With GGA-PBEsol, we obtain for orthorhombic InNbO4 [No. 30] (+2.4% biaxial strain in the (001) plane, other dimensions held) an E(ε) − E(0) of 16.40 meV per atom and an average in-plane stress (σxx + σyy)/2 (tensile > 0) of 8.580 GPa.
With DD-RSH-CAM, we obtain for LuNbO4 [C2/m] a computed band gap Eg of 6.36 eV.
With SevenNet-l3i5 (machine-learned potential), we obtain for BaTaNO2 [P4mm] an average volume per atom of 14.5 Å³/atom.
Calculations on K4H2ClBr [P2/m] (at 8 GPa) with r²SCAN yield a lowest Γ-point phonon frequency excluding acoustic modes (imaginary reported as negative) of 37.28 cm-1, a direction-averaged optical dielectric constant of 2.741 and an orientationally averaged refractive index in the long-wavelength limit of 1.656.
Calculations on monoclinic AgCu3O2 [No. 3] with optB88-vdW (remark: doubtful: it includes the strain energy of another functional's geometry) yield a heat of formation of -0.49 eV/atom.
With r2SCAN+SOC, we obtain for tetragonal ZrIr2Zn [No. 123] (-1.5% biaxial strain in the (110) plane) an average volume per atom of 15.2 Å³/atom.
With MACE-MPA-0 (machine-learned potential), we obtain for rhombohedral ordered ZnS0.6Se0.2Te0.2 [No. 160] a bulk modulus B of 57 GPa.
With PET-MAD-S 1.6 (machine-learned potential), we obtain for tetragonal MoRuCu [No. 107] (remark: doubtful: the cell is unstable against strain in DFT) an elastic stiffness c11 of 192.6 GPa, an elastic stiffness c12 of 266.9 GPa, an elastic stiffness c13 of 175.7 GPa, an elastic stiffness c33 of 379.1 GPa and an elastic stiffness c44 of 98.71 GPa.
With r²SCAN, we obtain for hexagonal WPt5 [No. 189] (remark: without LO-TO splitting) a maximum zone-center phonon frequency (no LO-TO splitting) of 183 cm-1.
With r²SCAN, we obtain for SrPbTe2 [R-3m] (remark: without LO-TO splitting) a maximum zone-center phonon frequency (no LO-TO splitting) of 125 cm-1.
Calculations on CuAlF6 [R-3] with GGA-PBEsol (remark: without LO-TO splitting) yield a maximum zone-center phonon frequency (no LO-TO splitting) of 603 cm-1.
With r²SCAN, we obtain for rhombohedral In7P2As2Sb3 [No. 160] (-2.4% uniaxial strain along [0001]) an E(ε) − E(0) of 4.791 meV per atom and an axial stress under uniaxial loading (tensile positive) of -2.073 GPa.
With BLYP, we obtain for cubic Ba2SnBiO6 [No. 225] (remark: doubtful: it includes the strain energy of another functional's geometry) a heat of formation of -1.91 eV/atom.
Calculations on WSi5C6 [P3m1] with r²SCAN yield an average volume per atom of 10.8 Å³/atom.
With AM05, we obtain for BaPt2B2C [I4/mmm] a density of states within about 0.2 eV of the Fermi energy of 0.163 states/eV per atom.
Calculations on monoclinic CsInSe2 [No. 15] with r²SCAN yield a static dielectric constant ε0 of 8.8.
Calculations on A15 V3Ge [No. 223] with HSE12s (remark: without LO-TO splitting) yield a maximum zone-center phonon frequency (no LO-TO splitting) of 348 cm-1.
With MS-B86bl, we obtain for CaInN [P4/nmm] an average volume per atom of 18.7 Å³/atom.
With PET-OMAD-S (machine-learned potential), we obtain for orthorhombic ordered ZnS0.25Se0.5Te0.25 [No. 25] an average volume per atom of 22.9 Å³/atom.
With r2SCAN+rVV10, we obtain for rhombohedral Sn2Pb3SeTe4 [No. 160] a heat of formation of -0.43 eV/atom.
Calculations on orthorhombic Mg3HfTi2Ir3Al3 [No. 44] with PET-OMAD-S+D3(BJ) (machine-learned potential) yield a Hill-averaged shear modulus GH of 65.30 GPa, a VRH Young's modulus of 172.0 GPa, a maximum zone-centre phonon frequency ω_max of the modelled cell of 411.6 cm-1, a ΔE_mix vs. F-43m MgTiIrAl and F-43m MgHfIrAl of 2.388 meV per atom, a Poisson's ratio (Hill) of 0.317 and a polycrystalline longitudinal sound velocity of 5.104 km s⁻¹.
Calculations on TiMoRuPt [Ama2] with r²SCAN yield a density of states within about 0.2 eV of the Fermi energy of 0.883 states/eV per atom.
Calculations on LaCuBN [P4/nmm] with GGA-PBEsol (remark: without LO-TO splitting) yield a maximum zone-center phonon frequency (no LO-TO splitting) of 1069 cm-1.
Calculations on cubic Zn3PtSn8 [No. 221] with MS1 yield an average volume per atom of 24.0 Å³/atom.